MgAgCl3 [P2_1/m, no. 11], neutral Ag monovacancy (V_{Ag}), 40-site supercell, all Δμ = 0 relative to the elemental phases by GGA-PBEsol -> formation energy E_f 0.91 eV
TiTa2Mo3 [P4/mmm, no. 123], neutral Ti monovacancy (V_{Ti}), 24-site supercell, all Δμ = 0 relative to the elemental phases by mBEEF (remark: doubtful: it includes the strain energy of another functional's geometry) -> formation energy E_f 4.39 eV
InAl3P2As2 [P-4m2], neutral As-on-P antisite, 32-atom cell, from the pure elements by GGA-PBEsol -> formation energy E_f 0.24 eV
Sr2IrAuIn4 [Amm2, no. 38], neutral Ir monovacancy (V_{Ir}), 32-site supercell, all Δμ = 0 relative to the elemental phases by optB88-vdW (remark: doubtful: it includes the strain energy of another functional's geometry) -> formation energy E_f 0.92 eV
ScMnAlS4 [Imma, no. 74], neutral Sc monovacancy (V_{Sc}), 28-site supercell, all Δμ = 0 relative to the elemental phases by LDA (remark: doubtful: it includes the strain energy of another functional's geometry) -> formation energy E_f 6.12 eV
Cu7Zn [Fm-3m, no. 225], neutral Zn monovacancy (V_{Zn}), Cu-rich limit, 32-atom supercell by MS-PBEl (remark: doubtful: it includes the strain energy of another functional's geometry) -> formation energy E_f 1.16 eV
TaPt7 [C2/m], neutral Ta-on-Pt antisite (next to 9 Pt and 3 Ta), 32-atom cell, Ta-rich by GGA-PBEsol -> formation energy E_f -1.45 eV
CsScS2 [R3m, no. 160], neutral S monovacancy (V_{S}) (site 1 of 2), 28-site supercell, all Δμ = 0 relative to the elemental phases by MACE-MPA-0 (machine-learned potential) -> formation energy E_f 3.24 eV